Calculated properties

crystal  symmetry  case  functional  remark  surface energy [J/m2]  experiment
ScAlN2  P4/mmm  (110) surface, 4.3 Å film  GGA-PBE  -  1.02  -
Mo6C5  C2/m  (110) facet, film thickness 8.9 Å  MACE-MPA-0 (machine-learned potential)  -  2.31  -
Ga3AlSb4  P3m1  (11-20) facet, film thickness 10.8 Å  PET-OMAD-S (machine-learned potential)  -  0.50  -
ZrTiSi2  Pmn21  (100) facet, film thickness 7.4 Å  GGA-PBE  doubtful: it includes the strain energy of another functional's geometry  1.86  -
Mo  Im-3m  (111) surface, 4.6 Å film  LDA (VWN)  doubtful: it includes the strain energy of another functional's geometry  3.38  Mo (bcc, Im-3m): mean surface energy 2.2 J/m²
Ta2W2Mo  Cm  (010) facet, film thickness 4.5 Å  GGA-PBEsol  -  3.15  -
GeSiN2O  P21  (100) surface, 14.5 Å film  PET-OMat-S (machine-learned potential)  -  1.67  -
KNaH2  P4/mmm  (110) facet, film thickness 10.3 Å  optB88-vdW  -  0.21  -
Ni2GeSi  P21/m  (010) facet, film thickness 6.9 Å  GGA-PBEsol  doubtful: it includes the strain energy of another functional's geometry  1.85  -
C7Si  P3m1  (11-20) surface, 4.0 Å film  GGA-PBE  doubtful: it includes the strain energy of another functional's geometry  2.41  -
NaSn2As2  R-3m  (11-20) facet, film thickness 6.1 Å  GGA-PBE  -  0.55  -
PtTe  R-3m  (10-11) surface, 6.8 Å film  GGA-PBEsol  -  0.67  -
MgSiN2  R3m  (11-20) facet, film thickness 7.7 Å  PBE+D3(BJ)  doubtful: it includes the strain energy of another functional's geometry  1.37  -
Zn2SSe  R3m  (11-20) facet, film thickness 5.8 Å  PET-OMat-S (machine-learned potential)  -  0.37  -
monoclinic CoGe  C2/m  (100) surface, 5.7 Å film  PET-OMat-S (machine-learned potential)  -  1.66  -
NaCl-type CsCl  -  (001) facet, film thickness 14.2 Å  CHGNet 0.3.0 (machine-learned potential)  -  0.07  -
monoclinic NiP2  -  (001) facet, film thickness 14.5 Å  SevenNet-l3i5 (machine-learned potential)  -  1.00  -
Te5Se  C2  (100) surface, 5.9 Å film  GGA-PBEsol  -  0.35  -
CoCuAl2  Pmn21  (100) surface, 6.2 Å film  EAM (force field)  -  1.31  -
PtAg3Cu4  R3m  (11-20) surface, 6.8 Å film  PET-OMat-S (machine-learned potential)  -  1.19  -
Ga2PSb  P3m1  (11-20) facet, film thickness 4.1 Å  MACE-MPA-0 (machine-learned potential)  -  0.37  -
W2Mo  I4/mmm  (001) facet, film thickness 9.4 Å  GGA-PBEsol  -  4.33  -
CrFeNiCu  P4mm  (110) surface, 6.9 Å film  PET-OMat-S (machine-learned potential)  -  2.17  -
TiCoNiSi2  I-4m2  (100) surface, 5.4 Å film  LDA  doubtful: it includes the strain energy of another functional's geometry  2.76  -
cubic CsO4Cl  -  (001) facet, film thickness 4.0 Å  revTPSS  doubtful: it includes the strain energy of another functional's geometry  0.04  -
In4AlAs5  R3m  (11-20) facet, film thickness 4.2 Å  GGA-PBEsol  -  0.48  -
BeCdSSe  R3m  (11-20) facet, film thickness 3.9 Å  PET-OMat-S+D3(BJ) (machine-learned potential)  -  0.45  -
rock-salt NbC  -  (001) facet, film thickness 11.2 Å  PW91  doubtful: it includes the strain energy of another functional's geometry  1.30  NbC (Fm-3m): mean surface energy 2.35 J/m²
In2NP  P3m1  (11-20) facet, film thickness 7.8 Å  LAK  doubtful: it includes the strain energy of another functional's geometry  0.50  -
ScAgGe  P-62m  (10-10) surface, 9.8 Å film  GGA-PBEsol  -  1.62  -
Fe2Co  Fmmm  (100) surface, 4.3 Å film  MEAM (force field)  -  2.39  -
Au3Li  Pm-3m  (111) facet, film thickness 11.5 Å  r²SCAN+D3(BJ)  doubtful: it includes the strain energy of another functional's geometry  1.23  -